Relaxed structures from a DFT study of Ru substituting for Ni at the coincidence interface of NiAl(110) with O-terminated α-quartz SiO2(0001)

They can include metastable forms and reference structures, such as a clean host or a free molecule. Learned potentials proposed many of the starting structures, and made any amorphous part.

A slab (Al92Ni91O96RuSi40, net moment 1.6 μB), relaxed in r2SCAN with the first 54 atoms held:
320
Lattice="8.5906 0 0 0 20.2483 0 0 0 36.5" pbc="T T F"
Si 1.721 12.199 15.049
O 2.204 10.683 15.067
Si 1.805 7.101 15.336
Si 5.924 9.851 15.316
Si 1.688 17.089 15.341
Si 6.051 14.707 15.378
Si 6.151 19.43 15.353
Si 1.35 2.234 15.541
Si 5.831 4.633 15.468
O 5.475 0.411 16.125
O 1.165 8.38 16.137
O 6.087 8.532 16.229
O 5.422 11.062 16.289
O 6.557 13.489 16.318
O 2.344 15.921 16.283
O 1.01 3.581 16.354
O 2.326 6.003 16.386
O 5.229 15.69 16.383
O 0.728 17.831 16.438
O 6.41 18.176 16.367
O 6.87 3.853 16.504
Al 2.36 9.73 16.47
O 1.416 0.973 16.603
O 4.889 5.296 16.65
O 1.46 12.817 16.575
Al 8.49 4.444 17.481
Al 3.287 5 17.531
Al 5.874 12.322 17.498
Al 5.809 16.915 17.548
Al 3.006 16.685 17.829
Al 0.069 16.781 17.811
Al 0.117 0.612 17.944
Al 2.833 0.674 17.907
Al 5.644 0.659 17.853
Al 0.334 8.46 17.875
Al 0.188 12.48 17.932
Al 2.891 12.56 17.924
Ni 1.487 14.754 17.912
Al 5.774 8.43 17.958
Ni 4.417 14.513 18.017
Ni 7.367 14.653 18.017
Al 5.869 4.613 18.116
Ni 4.17 10.477 18.078
Ni 1.561 18.764 18.133
Ni 7.201 18.951 18.122
Ni 7.101 2.482 18.219
Ni 1.925 3.15 18.195
Ni 1.363 6.28 18.234
Ni 4.206 18.799 18.171
Ni 4.3 2.659 18.31
Ni 7.466 6.517 18.319
Ni 7.521 10.481 18.267
Ni 2.962 8.428 18.371
Ni 1.549 10.507 18.466
O 3.615 18.618 6.503
O 4.516 12.816 6.595
O 8.095 16.003 6.605
O 0.291 10.149 6.721
O 0.009 0.393 6.843
O 4.613 2.853 6.846
O 8.555 5.292 6.849
O 4.353 7.265 6.872
O 5.253 11.876 7.681
O 0.922 4.362 7.764
O 5.016 16.927 7.779
O 0.911 19.724 7.817
O 5.273 1.829 7.907
O 0.965 9.304 7.918
Si 7.527 16.323 8.048
Si 3.85 18.122 8.015
O 5.219 6.628 8.074
Si 4.051 12.869 8.143
Si 8.335 10.338 8.232
O 6.294 17.477 8.165
Si 8.287 0.369 8.43
Si 4.067 2.819 8.366
Si 8.296 5.2 8.44
Si 3.972 7.626 8.402
O 2.629 12.287 8.579
O 6.916 9.772 8.677
O 6.961 14.956 8.742
O 2.583 17.399 8.7
O 2.621 2.279 8.757
O 7.057 4.421 9.073
O 2.668 7.041 9.103
O 4.365 9.04 9.065
O 0.115 11.645 9.105
O 4.423 14.101 9.107
O 8.555 17.044 9.088
O 4.404 19.228 9.069
O 7.016 19.92 9.059
O 0.128 1.601 9.385
O 4.447 3.979 9.425
O 0.092 6.422 9.422
Si 5.735 9.573 9.749
Si 1.529 12.128 9.747
Si 5.807 14.618 9.795
Si 1.383 17.335 9.763
Si 5.695 19.638 9.929
Si 1.565 2.074 9.953
Si 5.846 4.386 10.131
Si 1.427 6.998 10.13
O 5.403 10.952 10.513
O 1.348 13.518 10.525
O 1.288 18.725 10.609
O 5.351 0.792 10.682
O 1.102 8.476 10.689
O 5.47 15.912 10.691
O 1.327 3.461 10.762
O 5.669 5.837 10.817
O 6.234 8.46 10.812
O 2.006 10.986 10.79
O 6.307 13.431 10.778
O 1.712 16.15 10.816
O 2.146 0.959 10.964
O 5.999 18.515 11.057
O 6.157 3.274 11.268
O 1.824 5.998 11.356
Si 1.654 9.666 11.635
Si 5.829 12.111 11.555
Si 1.588 14.736 11.552
Si 6.063 7.13 11.689
Si 5.788 17.074 11.747
Si 1.778 19.813 11.688
Si 5.725 1.823 11.849
Si 1.516 4.524 11.953
O 3.013 9.157 12.33
O 2.977 14.537 12.372
O 7.461 6.893 12.469
O 7.064 11.631 12.46
O 4.531 12.422 12.475
O 0.285 14.746 12.535
O 3.071 19.315 12.511
O 7.151 16.767 12.577
O 4.382 2.005 12.744
O 0.517 10.003 12.728
O 4.488 17.105 12.731
O 0.581 20.115 12.73
O 6.93 1.278 12.766
O 0.125 4.593 12.814
O 4.872 7.34 12.762
O 2.749 4.112 12.925
Si 3.886 13.626 13.338
Si 3.948 8.473 13.431
Si 8.174 15.881 13.443
Si 8.121 11.024 13.493
Si 3.876 18.368 13.533
Si 8.122 0.66 13.641
Si 8.047 5.869 13.561
Si 3.683 3.058 13.72
O 0.822 16.733 14.042
O 4.851 9.607 14.132
O 5.102 14.36 14.114
O 5.176 19.108 14.118
O 0.358 12.251 14.18
O 0.23 1.899 14.435
O 0.664 6.548 14.374
O 4.873 3.827 14.499
O 2.901 13.115 14.5
O 6.825 5.527 14.576
O 3.068 7.731 14.569
O 7.354 10.218 14.66
O 7.588 19.859 14.744
O 2.796 2.309 14.84
O 7.402 15.331 14.755
O 2.925 17.975 14.787
Ni 7.178 16.691 19.722
Ni 4.48 12.615 19.767
Ni 7.213 12.614 19.828
Ni 1.524 16.65 19.847
Ni 4.453 16.679 19.779
Ni 7.222 0.533 19.93
Al 0.12 14.62 19.902
Al 2.964 14.636 19.872
Al 5.851 14.645 19.899
Ni 1.517 0.438 19.988
Ni 4.36 0.492 19.994
Al 0.157 2.539 19.964
Ni 7.34 4.529 20.024
Ni 4.299 4.555 20.017
Al 5.811 6.529 20.038
Al 2.99 6.612 20.005
Ni 7.271 8.547 19.999
Al 5.835 10.588 19.979
Ni 1.553 12.591 20.019
Al 0.064 18.699 19.986
Al 5.801 18.743 19.99
Al 5.795 2.544 20.131
Ni 1.557 4.577 20.138
Ni 4.518 8.58 20.13
Al 2.918 18.689 20.057
Al 2.914 2.479 20.177
Al 0.157 6.57 20.218
Ni 1.481 8.593 20.246
Al 0.078 10.594 20.237
Al 3.061 10.557 20.168
Ni 1.544 14.634 21.886
Ni 7.242 14.643 21.92
Ni 4.417 14.656 21.896
Al 0.068 16.655 21.898
Al 2.976 16.654 21.903
Al 5.835 16.671 21.91
Al 0.077 0.475 22.004
Al 5.82 0.474 22.025
Ni 7.279 2.498 22.034
Al 0.079 12.637 22.012
Al 3.018 12.633 21.991
Al 5.82 12.636 21.952
Ni 1.488 18.682 22.017
Ni 4.404 18.672 21.99
Ni 7.244 18.693 22.007
Al 2.948 0.46 22.051
Ni 1.487 2.496 22.088
Ni 4.389 2.498 22.093
Al 0.105 4.527 22.116
Al 2.964 4.53 22.122
Al 5.827 4.521 22.07
Ni 4.408 6.538 22.051
Ni 7.228 6.524 22.092
Ni 1.593 6.559 22.134
Al 3.002 8.569 22.134
Al 5.862 8.56 22.11
Ni 1.573 10.606 22.136
Ni 4.457 10.599 22.105
Ni 7.2 10.623 22.103
Al 0.076 8.572 22.153
Al 0.104 14.642 23.946
Al 2.969 14.647 23.943
Ni 1.534 16.665 23.906
Ni 1.51 0.491 24.049
Ni 1.564 12.609 24.023
Ni 7.216 12.628 24.039
Al 5.819 14.657 23.959
Ni 4.404 16.686 23.974
Ni 7.235 16.669 23.995
Al 0.091 18.697 24.021
Al 2.95 18.701 24.005
Al 5.82 18.696 24.027
Ni 4.404 0.488 24.063
Ni 7.249 0.478 24.052
Al 0.088 2.513 24.099
Al 2.955 2.505 24.1
Al 5.835 2.496 24.106
Ni 4.41 4.509 24.132
Al 2.994 6.545 24.149
Al 5.822 6.538 24.141
Al 0.103 6.551 24.116
Ni 4.419 8.553 24.146
Al 0.092 10.605 24.093
Al 2.991 10.597 24.102
Al 5.835 10.603 24.122
Ni 4.42 12.623 24.083
Ni 1.538 4.544 24.154
Ni 7.246 4.531 24.152
Ni 1.536 8.584 24.157
Ni 7.264 8.57 24.151
Ni 4.352 14.683 25.949
Ni 7.286 14.671 25.947
Al 0.175 16.66 25.925
Al 0.093 12.63 25.988
Ni 1.544 14.62 25.97
Al 2.911 16.672 25.959
Ni 4.334 18.688 26.004
Ni 7.29 18.661 26.026
Al 5.828 0.41 26.096
Al 0.101 0.472 26.058
Al 2.952 0.477 26.052
Ni 1.532 2.489 26.102
Ni 4.392 2.492 26.146
Ni 7.261 2.489 26.116
Ni 1.546 6.576 26.121
Ni 7.271 6.564 26.13
Al 2.985 8.593 26.139
Al 5.824 8.59 26.141
Ni 1.532 10.606 26.096
Ni 4.409 10.619 26.085
Ni 7.26 10.616 26.104
Al 2.998 12.623 26.105
Al 5.786 16.66 26.086
Ni 1.533 18.713 26.053
Al 0.115 4.541 26.156
Al 2.958 4.525 26.168
Al 5.83 4.531 26.174
Ni 4.393 6.572 26.208
Al 0.105 8.569 26.183
Al 5.778 12.709 26.2
Ni 1.483 12.646 27.919
Ni 7.348 12.621 27.938
Ni 4.185 16.585 27.943
Ni 7.457 16.655 27.854
Ni 1.562 0.446 27.983
Ni 4.358 0.439 28.017
Ni 7.272 0.479 28.023
Ni 5.869 14.753 27.952
Ni 1.49 16.675 28.03
Ni 5.786 18.521 27.958
Ni 1.495 4.466 28.095
Ni 7.327 4.473 28.127
Ni 0.122 6.493 28.121
Ni 1.575 8.654 28.09
Ni 4.389 8.683 28.068
Ni 7.237 8.662 28.089
Al 0.075 14.595 28.059
Al 2.987 14.572 28.075
Al 0.067 18.759 28.098
Al 0.117 2.439 28.227
Al 5.831 2.44 28.175
Ru 4.407 4.566 28.24
Al 5.929 6.65 28.221
Al 0.115 10.667 28.216
Al 2.959 10.691 28.161
Al 5.844 10.661 28.156
Al 3.018 18.669 28.163
Al 2.946 2.462 28.268
Al 2.834 6.587 28.292
Al 5.862 16.72 29.574
Al 5.846 19.946 29.711
Al 0.103 8.031 29.796
Al 5.974 4.535 30.04
Al 8.586 16.677 29.952

A slab (Al92Ni91O96RuSi40, net moment 2 μB), relaxed in r2SCAN with the first 54 atoms held:
320
Lattice="8.5906 0 0 0 20.2483 0 0 0 36.5" pbc="T T F"
Si 1.721 12.199 15.049
O 2.204 10.683 15.067
Si 1.805 7.101 15.336
Si 5.924 9.851 15.316
Si 1.688 17.089 15.341
Si 6.051 14.707 15.378
Si 6.151 19.43 15.353
Si 1.35 2.234 15.541
Si 5.831 4.633 15.468
O 5.475 0.411 16.125
O 1.165 8.38 16.137
O 6.087 8.532 16.229
O 5.422 11.062 16.289
O 6.557 13.489 16.318
O 2.344 15.921 16.283
O 1.01 3.581 16.354
O 2.326 6.003 16.386
O 5.229 15.69 16.383
O 0.728 17.831 16.438
O 6.41 18.176 16.367
O 6.87 3.853 16.504
Al 2.36 9.73 16.47
O 1.416 0.973 16.603
O 4.889 5.296 16.65
O 1.46 12.817 16.575
Al 8.49 4.444 17.481
Al 3.287 5 17.531
Al 5.874 12.322 17.498
Al 5.809 16.915 17.548
Al 3.006 16.685 17.829
Al 0.069 16.781 17.811
Al 0.117 0.612 17.944
Al 2.833 0.674 17.907
Al 5.644 0.659 17.853
Al 0.334 8.46 17.875
Al 0.188 12.48 17.932
Al 2.891 12.56 17.924
Ni 1.487 14.754 17.912
Al 5.774 8.43 17.958
Ni 4.417 14.513 18.017
Ni 7.367 14.653 18.017
Al 5.869 4.613 18.116
Ni 4.17 10.477 18.078
Ni 1.561 18.764 18.133
Ni 7.201 18.951 18.122
Ni 7.101 2.482 18.219
Ni 1.925 3.15 18.195
Ni 1.363 6.28 18.234
Ni 4.206 18.799 18.171
Ni 4.3 2.659 18.31
Ni 7.466 6.517 18.319
Ni 7.521 10.481 18.267
Ni 2.962 8.428 18.371
Ni 1.549 10.507 18.466
O 3.623 18.62 6.502
O 4.513 12.817 6.593
O 8.093 16.008 6.606
O 0.291 10.148 6.721
O 0.005 0.394 6.843
O 4.611 2.853 6.844
O 8.558 5.291 6.85
O 4.349 7.27 6.87
O 5.251 11.876 7.677
O 0.922 4.361 7.767
O 5.012 16.924 7.79
O 0.909 19.724 7.813
O 5.273 1.83 7.905
O 0.966 9.303 7.919
Si 3.848 18.123 8.015
O 5.217 6.63 8.07
Si 4.05 12.869 8.143
Si 7.526 16.325 8.05
Si 8.335 10.336 8.233
O 6.291 17.476 8.172
Si 8.286 0.368 8.429
Si 4.066 2.818 8.365
Si 8.296 5.2 8.441
Si 3.971 7.627 8.402
O 2.629 12.287 8.579
O 6.916 9.77 8.678
O 6.962 14.955 8.742
O 2.577 17.404 8.695
O 2.621 2.277 8.757
O 7.056 4.423 9.072
O 2.668 7.041 9.104
O 4.365 9.041 9.065
O 0.115 11.643 9.105
O 4.423 14.099 9.107
O 8.552 17.046 9.091
O 4.402 19.227 9.072
O 7.016 19.918 9.059
O 0.129 1.599 9.386
O 4.447 3.978 9.424
O 0.092 6.423 9.422
Si 5.734 9.573 9.749
Si 1.529 12.127 9.747
Si 5.807 14.618 9.795
Si 1.382 17.336 9.762
Si 5.694 19.638 9.93
Si 1.565 2.073 9.953
Si 5.845 4.386 10.13
Si 1.427 6.998 10.13
O 5.404 10.953 10.513
O 1.347 13.518 10.525
O 1.288 18.725 10.612
O 5.352 0.792 10.682
O 1.101 8.476 10.689
O 5.47 15.913 10.691
O 1.327 3.46 10.762
O 5.668 5.837 10.816
O 6.233 8.46 10.813
O 2.007 10.986 10.79
O 6.308 13.432 10.779
O 1.712 16.149 10.813
O 2.147 0.959 10.964
O 5.999 18.515 11.059
O 6.157 3.274 11.268
O 1.823 5.999 11.356
Si 1.655 9.666 11.636
Si 5.829 12.111 11.555
Si 1.589 14.737 11.551
Si 6.062 7.129 11.69
Si 5.787 17.074 11.747
Si 1.778 19.813 11.69
Si 5.726 1.823 11.849
Si 1.516 4.523 11.953
O 3.014 9.156 12.33
O 2.978 14.538 12.371
O 7.461 6.892 12.468
O 7.064 11.632 12.46
O 4.531 12.423 12.475
O 0.285 14.747 12.534
O 3.071 19.315 12.513
O 7.15 16.767 12.578
O 4.382 2.006 12.744
O 0.518 10.003 12.729
O 4.487 17.105 12.731
O 0.582 20.115 12.732
O 6.93 1.279 12.766
O 0.125 4.592 12.814
O 4.872 7.338 12.763
O 2.749 4.112 12.925
Si 3.886 13.627 13.338
Si 3.948 8.472 13.431
Si 8.174 15.881 13.443
Si 8.122 11.024 13.493
Si 3.877 18.368 13.533
Si 8.122 0.66 13.641
Si 8.047 5.868 13.561
Si 3.683 3.058 13.719
O 0.822 16.733 14.042
O 4.851 9.607 14.132
O 5.101 14.361 14.114
O 5.176 19.107 14.118
O 0.358 12.252 14.18
O 0.23 1.9 14.435
O 0.664 6.548 14.374
O 4.873 3.827 14.5
O 2.901 13.115 14.499
O 6.825 5.526 14.576
O 3.068 7.731 14.569
O 7.354 10.218 14.66
O 7.588 19.859 14.745
O 2.796 2.309 14.84
O 7.402 15.33 14.755
O 2.925 17.975 14.787
Ni 7.177 16.691 19.718
Ni 4.481 12.614 19.769
Ni 7.215 12.615 19.831
Ni 1.525 16.65 19.848
Ni 4.453 16.68 19.779
Ni 7.222 0.533 19.928
Al 0.121 14.62 19.903
Al 2.964 14.635 19.873
Al 5.851 14.645 19.903
Ni 1.516 0.44 19.986
Ni 4.358 0.493 19.992
Al 0.158 2.542 19.962
Ni 7.337 4.528 20.026
Ni 4.3 4.555 20.017
Al 5.812 6.529 20.04
Al 2.99 6.612 20.007
Ni 7.274 8.547 19.993
Al 5.838 10.588 19.98
Ni 1.552 12.59 20.022
Al 0.063 18.7 19.983
Al 5.8 18.743 19.99
Al 5.794 2.545 20.13
Ni 1.558 4.58 20.138
Ni 4.519 8.581 20.126
Al 2.918 18.69 20.056
Al 2.914 2.481 20.178
Al 0.155 6.569 20.218
Ni 1.477 8.59 20.242
Al 0.077 10.595 20.239
Al 3.06 10.558 20.169
Ni 1.543 14.633 21.891
Ni 7.25 14.646 21.921
Ni 4.412 14.661 21.895
Al 0.072 16.654 21.897
Al 2.969 16.654 21.906
Al 5.836 16.674 21.908
Al 0.081 0.475 22.006
Al 5.822 0.475 22.018
Ni 7.283 2.498 22.028
Al 0.083 12.639 22.023
Al 3.016 12.634 22.001
Al 5.821 12.639 21.954
Ni 1.485 18.679 22.01
Ni 4.398 18.679 21.99
Ni 7.251 18.697 22.004
Al 2.941 0.46 22.051
Ni 1.484 2.497 22.088
Ni 4.387 2.496 22.095
Al 0.104 4.527 22.115
Al 2.965 4.531 22.123
Al 5.829 4.52 22.073
Ni 4.409 6.54 22.053
Ni 7.231 6.524 22.097
Ni 1.588 6.559 22.138
Al 2.999 8.571 22.127
Al 5.866 8.563 22.103
Ni 1.572 10.609 22.135
Ni 4.457 10.601 22.108
Ni 7.203 10.626 22.111
Al 0.076 8.573 22.153
Al 5.822 14.658 23.942
Ni 1.527 16.658 23.927
Ni 4.402 0.476 24.048
Ni 7.25 0.474 24.044
Al 0.106 14.641 23.965
Al 2.968 14.646 23.958
Ni 4.388 16.683 23.963
Ni 7.258 16.668 23.986
Al 0.1 18.692 24.021
Al 2.937 18.695 24
Al 5.821 18.696 24.006
Ni 1.508 0.481 24.069
Al 0.086 2.511 24.101
Al 2.95 2.501 24.095
Al 5.841 2.491 24.097
Ni 1.528 4.545 24.149
Ni 4.416 4.5 24.136
Al 0.101 6.55 24.127
Al 2.999 6.543 24.144
Al 5.82 6.54 24.138
Ni 4.419 8.568 24.125
Ni 7.264 8.573 24.15
Al 0.097 10.605 24.096
Al 2.988 10.601 24.102
Al 5.838 10.603 24.126
Ni 1.564 12.623 24.05
Ni 4.424 12.62 24.091
Ni 7.216 12.63 24.051
Ni 7.253 4.531 24.16
Ni 1.539 8.575 24.153
Ni 4.384 14.675 25.945
Ni 7.255 14.66 25.946
Al 0.093 12.624 26.003
Ni 1.553 14.623 26.015
Al 0.146 16.658 25.975
Al 2.938 16.672 25.989
Al 5.791 16.681 26.003
Ni 4.326 18.708 25.966
Ni 7.289 18.676 25.991
Al 5.829 0.426 26.096
Al 0.101 0.482 26.066
Al 2.949 0.485 26.06
Ni 1.529 2.511 26.1
Ni 4.398 2.485 26.113
Ni 7.258 2.499 26.116
Al 2.974 4.517 26.148
Ni 1.569 6.558 26.123
Ni 7.244 6.553 26.135
Al 2.99 8.58 26.131
Al 5.819 8.579 26.137
Ni 1.533 10.586 26.093
Ni 4.404 10.601 26.085
Ni 7.27 10.597 26.105
Al 3.003 12.618 26.118
Ni 1.54 18.713 26.074
Al 0.106 4.548 26.185
Al 5.82 4.524 26.182
Ni 4.399 6.551 26.201
Al 0.107 8.544 26.18
Al 5.784 12.677 26.204
Ni 1.486 12.635 27.93
Ni 7.266 16.599 27.878
Ni 5.789 18.615 27.885
Ni 1.553 0.458 27.993
Ni 4.356 0.493 28.025
Ni 7.287 0.504 28.026
Ni 7.353 12.584 27.952
Ni 5.853 14.611 27.961
Ni 4.372 16.581 27.955
Ni 1.568 4.475 28.068
Ni 0.124 6.47 28.102
Ni 1.578 8.633 28.085
Ni 7.244 8.647 28.086
Ni 4.384 8.658 28.069
Al 0.037 14.581 28.087
Al 3.046 14.581 28.09
Ru 1.485 16.668 28.109
Al 0.01 18.742 28.096
Al 0.117 2.474 28.224
Al 2.966 2.487 28.235
Al 5.82 2.462 28.17
Ni 7.252 4.491 28.154
Ni 4.367 4.575 28.167
Al 5.904 6.649 28.223
Al 0.127 10.643 28.22
Al 5.842 10.639 28.157
Al 2.961 10.673 28.163
Al 3.083 18.671 28.179
Al 2.876 6.579 28.27
Al 5.873 17.076 29.73
Al 5.84 19.955 29.719
Al 0.107 7.994 29.788
Al 5.827 4.555 30.001
Al 8.522 16.669 29.983

A slab (Al92Ni91O96RuSi40, net moment 1.6 μB), relaxed in r2SCAN with the first 54 atoms held:
320
Lattice="8.5906 0 0 0 20.2483 0 0 0 36.5" pbc="T T F"
Si 1.721 12.199 15.049
O 2.204 10.683 15.067
Si 1.805 7.101 15.336
Si 5.924 9.851 15.316
Si 1.688 17.089 15.341
Si 6.051 14.707 15.378
Si 6.151 19.43 15.353
Si 1.35 2.234 15.541
Si 5.831 4.633 15.468
O 5.475 0.411 16.125
O 1.165 8.38 16.137
O 6.087 8.532 16.229
O 5.422 11.062 16.289
O 6.557 13.489 16.318
O 2.344 15.921 16.283
O 1.01 3.581 16.354
O 2.326 6.003 16.386
O 5.229 15.69 16.383
O 0.728 17.831 16.438
O 6.41 18.176 16.367
O 6.87 3.853 16.504
Al 2.36 9.73 16.47
O 1.416 0.973 16.603
O 4.889 5.296 16.65
O 1.46 12.817 16.575
Al 8.49 4.444 17.481
Al 3.287 5 17.531
Al 5.874 12.322 17.498
Al 5.809 16.915 17.548
Al 3.006 16.685 17.829
Al 0.069 16.781 17.811
Al 0.117 0.612 17.944
Al 2.833 0.674 17.907
Al 5.644 0.659 17.853
Al 0.334 8.46 17.875
Al 0.188 12.48 17.932
Al 2.891 12.56 17.924
Ni 1.487 14.754 17.912
Al 5.774 8.43 17.958
Ni 4.417 14.513 18.017
Ni 7.367 14.653 18.017
Al 5.869 4.613 18.116
Ni 4.17 10.477 18.078
Ni 1.561 18.764 18.133
Ni 7.201 18.951 18.122
Ni 7.101 2.482 18.219
Ni 1.925 3.15 18.195
Ni 1.363 6.28 18.234
Ni 4.206 18.799 18.171
Ni 4.3 2.659 18.31
Ni 7.466 6.517 18.319
Ni 7.521 10.481 18.267
Ni 2.962 8.428 18.371
Ni 1.549 10.507 18.466
O 3.62 18.619 6.503
O 4.515 12.817 6.594
O 8.091 16.006 6.604
O 0.291 10.149 6.721
O 0.007 0.394 6.842
O 4.613 2.854 6.845
O 8.557 5.292 6.85
O 4.348 7.269 6.87
O 5.251 11.876 7.678
O 0.922 4.362 7.766
O 5.013 16.924 7.787
O 0.91 19.725 7.814
O 5.273 1.83 7.907
O 0.965 9.304 7.918
Si 7.526 16.324 8.049
Si 3.849 18.122 8.016
O 5.217 6.63 8.069
Si 4.05 12.869 8.143
Si 8.335 10.337 8.232
O 6.292 17.476 8.169
Si 8.287 0.369 8.429
Si 4.067 2.819 8.366
Si 8.296 5.2 8.44
Si 3.971 7.627 8.402
O 2.628 12.287 8.579
O 6.916 9.771 8.678
O 6.962 14.955 8.742
O 2.579 17.402 8.698
O 2.621 2.279 8.757
O 7.056 4.423 9.072
O 2.669 7.04 9.105
O 4.365 9.041 9.065
O 0.115 11.643 9.105
O 4.423 14.099 9.107
O 8.553 17.044 9.089
O 4.403 19.228 9.071
O 7.016 19.92 9.058
O 0.129 1.6 9.385
O 4.447 3.979 9.424
O 0.092 6.423 9.422
Si 5.734 9.573 9.749
Si 1.529 12.128 9.747
Si 5.808 14.618 9.795
Si 1.382 17.335 9.762
Si 5.695 19.638 9.929
Si 1.565 2.074 9.953
Si 5.845 4.386 10.13
Si 1.427 6.998 10.13
O 5.404 10.953 10.513
O 1.348 13.518 10.525
O 1.287 18.725 10.61
O 5.352 0.792 10.682
O 1.101 8.477 10.689
O 5.47 15.913 10.691
O 1.328 3.461 10.762
O 5.668 5.838 10.816
O 6.234 8.461 10.813
O 2.007 10.986 10.79
O 6.308 13.432 10.779
O 1.712 16.149 10.814
O 2.147 0.959 10.963
O 6 18.515 11.057
O 6.157 3.275 11.268
O 1.823 5.999 11.356
Si 1.655 9.666 11.636
Si 5.829 12.111 11.555
Si 1.588 14.736 11.551
Si 6.063 7.13 11.69
Si 5.788 17.074 11.746
Si 1.777 19.813 11.689
Si 5.725 1.824 11.849
Si 1.515 4.524 11.953
O 3.014 9.156 12.33
O 2.977 14.538 12.372
O 7.461 6.893 12.469
O 7.064 11.632 12.461
O 4.531 12.423 12.475
O 0.285 14.746 12.534
O 3.07 19.315 12.512
O 7.15 16.768 12.577
O 4.381 2.006 12.743
O 0.517 10.004 12.728
O 4.487 17.106 12.73
O 0.58 20.116 12.73
O 6.929 1.28 12.767
O 0.125 4.592 12.814
O 4.872 7.339 12.763
O 2.749 4.113 12.926
Si 3.886 13.626 13.338
Si 3.948 8.472 13.431
Si 8.174 15.881 13.443
Si 8.122 11.024 13.493
Si 3.876 18.369 13.533
Si 8.121 0.66 13.641
Si 8.047 5.869 13.561
Si 3.683 3.058 13.72
O 0.822 16.733 14.042
O 4.851 9.607 14.132
O 5.101 14.361 14.114
O 5.176 19.107 14.118
O 0.358 12.251 14.18
O 0.23 1.899 14.435
O 0.664 6.548 14.374
O 4.873 3.827 14.5
O 2.901 13.115 14.499
O 6.825 5.526 14.576
O 3.068 7.731 14.569
O 7.354 10.218 14.66
O 7.587 19.859 14.744
O 2.796 2.309 14.84
O 7.402 15.331 14.755
O 2.925 17.975 14.787
Ni 7.177 16.689 19.721
Ni 4.479 12.614 19.771
Ni 7.213 12.614 19.826
Ni 1.524 16.651 19.847
Ni 4.454 16.679 19.78
Ni 7.221 0.532 19.929
Al 0.121 14.62 19.902
Al 2.964 14.636 19.871
Al 5.851 14.644 19.899
Ni 1.516 0.437 19.987
Ni 4.36 0.493 19.994
Al 0.157 2.539 19.962
Ni 7.339 4.528 20.023
Ni 4.297 4.555 20.015
Al 5.812 6.528 20.038
Al 2.989 6.612 20.007
Ni 7.272 8.547 20
Al 5.836 10.588 19.979
Ni 1.553 12.59 20.019
Al 0.063 18.698 19.986
Al 5.801 18.742 19.99
Al 5.795 2.544 20.13
Ni 1.557 4.577 20.138
Ni 4.519 8.579 20.129
Al 2.919 18.689 20.058
Al 2.913 2.479 20.178
Al 0.155 6.57 20.218
Ni 1.478 8.592 20.246
Al 0.078 10.594 20.237
Al 3.06 10.555 20.168
Ni 1.545 14.633 21.886
Ni 7.242 14.643 21.92
Ni 4.416 14.655 21.892
Al 0.068 16.653 21.898
Al 2.976 16.654 21.904
Al 5.835 16.671 21.91
Al 0.075 0.473 22.005
Al 2.945 0.458 22.048
Al 5.825 0.473 22.025
Ni 7.281 2.497 22.03
Al 0.08 12.637 22.011
Al 3.018 12.631 21.992
Al 5.821 12.635 21.952
Ni 1.485 18.679 22.015
Ni 4.406 18.675 21.996
Ni 7.245 18.689 22.005
Ni 1.482 2.496 22.087
Ni 4.391 2.497 22.093
Al 0.105 4.527 22.112
Al 2.966 4.53 22.122
Al 5.827 4.52 22.068
Ni 4.411 6.539 22.051
Ni 7.229 6.522 22.095
Ni 1.587 6.558 22.136
Al 3 8.569 22.131
Al 5.867 8.561 22.11
Ni 1.569 10.604 22.136
Ni 4.459 10.597 22.106
Ni 7.202 10.625 22.102
Al 0.073 8.57 22.158
Al 0.104 14.641 23.946
Al 2.969 14.645 23.942
Ni 1.534 16.664 23.906
Ni 1.508 0.488 24.045
Ni 1.561 12.606 24.023
Ni 7.218 12.628 24.036
Al 5.82 14.656 23.957
Ni 4.405 16.682 23.973
Ni 7.235 16.669 23.997
Al 0.09 18.697 24.02
Al 2.949 18.698 24.005
Al 5.822 18.694 24.028
Ni 4.402 0.477 24.052
Ni 7.249 0.485 24.063
Al 0.085 2.513 24.104
Al 2.95 2.501 24.09
Al 5.84 2.494 24.103
Ni 1.528 4.543 24.148
Ni 4.421 4.503 24.134
Ni 7.25 4.53 24.144
Al 0.097 6.549 24.129
Al 2.998 6.544 24.138
Al 5.821 6.537 24.145
Ni 4.421 8.564 24.131
Al 0.092 10.6 24.096
Al 2.99 10.598 24.102
Al 5.84 10.602 24.124
Ni 4.423 12.62 24.084
Ni 1.536 8.579 24.158
Ni 7.263 8.559 24.168
Ni 4.353 14.683 25.946
Ni 7.284 14.67 25.947
Al 0.176 16.657 25.925
Al 2.95 0.471 26.048
Al 0.093 12.63 25.987
Ni 1.546 14.62 25.97
Al 2.913 16.673 25.959
Ni 4.335 18.692 26.007
Ni 7.292 18.657 26.026
Al 5.825 0.408 26.095
Al 0.105 0.476 26.059
Ni 1.535 2.491 26.103
Ni 4.386 2.476 26.114
Ni 7.258 2.491 26.135
Al 2.965 4.516 26.14
Ni 1.565 6.569 26.109
Al 2.989 8.597 26.129
Al 5.818 8.588 26.145
Ni 1.532 10.608 26.097
Ni 4.412 10.613 26.089
Ni 7.264 10.61 26.108
Al 2.998 12.624 26.1
Al 5.784 16.66 26.087
Ni 1.532 18.711 26.053
Al 0.122 4.543 26.169
Al 5.812 4.524 26.178
Ni 4.381 6.564 26.201
Ni 7.245 6.559 26.164
Al 0.112 8.557 26.192
Al 5.78 12.707 26.199
Ni 7.349 12.62 27.937
Ni 1.484 12.651 27.919
Ni 4.182 16.585 27.946
Ni 7.456 16.66 27.852
Ni 1.56 0.449 27.983
Ni 4.363 0.47 28.025
Ni 7.278 0.458 28.009
Ni 5.867 14.754 27.952
Ni 1.493 16.674 28.03
Ni 5.784 18.524 27.963
Ni 1.574 4.474 28.09
Ni 4.316 4.572 28.149
Ni 0.179 6.54 28.121
Ni 1.604 8.689 28.085
Ni 4.379 8.678 28.075
Ni 7.242 8.651 28.097
Al 0.073 14.597 28.058
Al 2.993 14.568 28.075
Al 0.076 18.756 28.099
Al 0.131 2.439 28.249
Al 5.809 2.45 28.166
Al 2.961 2.472 28.235
Ru 7.264 4.519 28.214
Al 5.858 6.673 28.244
Al 0.117 10.669 28.213
Al 2.973 10.716 28.161
Al 5.849 10.655 28.157
Al 3.025 18.677 28.162
Al 2.848 6.597 28.27
Al 5.862 16.714 29.572
Al 5.841 19.96 29.708
Al 0.143 8.067 29.801
Al 5.73 4.532 30.035
Al 8.585 16.675 29.952
